Calculated properties

## IrNi5 (Cmmm)
r2SCAN meta-GGA results
remark: without LO-TO splitting
top zone-centre optical mode: 275 cm⁻¹

## In₂Ga₂STe₂Se (Pm)
rVV10 results
heat of formation: -0.42 eV per atom

## BeZnGe2Sb4 (I-4)
r2SCAN meta-GGA results
heat of formation: -0.02 eV per atom

## Ga₅NAs₄ (R3m)
PET-OMAD-S (machine-learned potential) results
bulk modulus B_0: 74 GPa

## GaB₂P₃ (P3m1), (0001) in-plane biaxial strain of +1.6%, no out-of-plane cell relaxation
DFT (PBEsol) results
remark: doubtful: the gap is so narrow that the bands may be crossed or inverted
calculated band-gap energy: 0.13 eV

## AgAlSiS₄ (I-4), +1% biaxial strain parallel to (001)
DFT-LDA results
average volume per atom: 20.7 Å³ per atom

## Al₃P₂As (Imm2), +0.8% biaxial strain parallel to (001)
HSE06 hybrid DFT results
calculated band-gap energy: 2.14 eV

## CaRuPtSi₂ (I-4m2)
r2SCAN meta-GGA results
DOS within ~0.2 eV of E_F: 0.286 states/eV per atom

## Ca₂ScNbO₆ (Fm-3m)
rev-vdW-DF2 results
calculated band-gap energy: 2.82 eV

## Y₂GeS (R-3m)
r2SCAN meta-GGA results
mass density: 4.964 g/cm³
average nearest-neighbor distance: 2.862 Å
cell length a: 4.056 Å
unit-cell parameter c: 19.91 Å
Y-site bond length averaged over the 6 nearest neighbours: 2.870 Å

## Ti₃Cu₂NiGaAl₂ (Amm2)
DFT (PBEsol) results
bulk modulus B_0: 144 GPa

## HfNbSiN (R3m)
GAM results
remark: doubtful: it relaxed to a cell whose proportions differ from the given one's by over 8%
DOS within ~0.2 eV of E_F: 0.793 states/eV per atom
average band velocity magnitude at E_F: 3.991 10⁵ m/s

## BaPbF₄ (P4/mmm)
DFT-LDA results
⟨ε_∞⟩: 2.868
mean long-wavelength refractive index: 1.694
optical birefringence (extraordinary minus ordinary): -0.023

## La₂AlCd (P4/mmm), with the lattice vectors of La₂InCd
HSE06 hybrid DFT results
remark: without LO-TO splitting
top zone-centre optical mode: 188 cm⁻¹

## Cs2Na2PoTe (Imma)
HSE06 hybrid DFT results
calculated band-gap energy: 2.40 eV

## MoCu2 (R-3m)
BEEF-vdW results
average volume per atom: 13.8 Å³ per atom

## Mg₃ZnGe₂O₈ (Cm)
r2SCAN meta-GGA results
mass density: 5.171 g/cm³
average nearest-neighbor distance: 1.928 Å
cell length a: 9.599 Å
unit-cell edge length b: 2.859 Å
unit-cell parameter c: 9.632 Å
conventional unit-cell parameter β: 90.11 deg

## TiIr₇ (Fm-3m)
DFT-LDA results
DOS within ~0.2 eV of E_F: 0.601 states/eV per atom

## TiRu₃ (Pm-3m)
HSE06 hybrid DFT results
lowest zone-center optical phonon frequency (negative if imaginary): 115.0 cm⁻¹

## ZnTl₂SnP₄ (I-42m)
r2SCAN+rVV10 results
average volume per atom: 24.7 Å³ per atom

## K₂MgGeTe₄ (I-42m)
r2SCAN meta-GGA results
average volume per atom: 33.6 Å³ per atom

## SiC (Amm2)
DFT (PBEsol) results
calculated band-gap energy: 0.00 eV
experiment: SiC (phase not stated): band gap 3.0 eV (300 K, hexagonal polytype, c = 15.117 A)

## PtPdAgAl (P4mm)
DFT (PBEsol) results
bulk modulus B_0: 173 GPa

## L12 VPd₃, +2.4% biaxial strain parallel to (111)
r2SCAN meta-GGA results
remark: not the ground state
maximum atom-resolved spin moment: 1.887 μ_B
strain energy: 17.33 meV atom⁻¹
⟨σ_∥⟩ (tension positive): 7.226 GPa